We ran PET-OMat-S (machine-learned potential) on PdPt9Mg2 (P4/mmm) and found that its lowest optical phonon frequency at Γ (imaginary shown as negative) is 53.14 1/cm. When AlLaCl6 (C2) is calculated with PET-OMAD-S+D3(BJ) (machine-learned potential), the lowest optical phonon frequency at Γ (imaginary shown as negative) is -39.37 1/cm.